Computed values

When Pd$_{5}$SnPb [P4/mmm, tetragonal] (-0.5% axial strain in the [001] direction) is calculated with PBEsol, the calculated band gap is 0.0 eV.